Task: estimate the r2SCAN+rVV10 result for the (110) facet of SiO2 (silica) (space group I-43m) (remark: may be polar).
Answer: surface formation energy 2.26 J/m²
Experiment gives SiO2 (phase not stated) a mean surface energy of 0.287 J/m² (surface free energy in vacuo).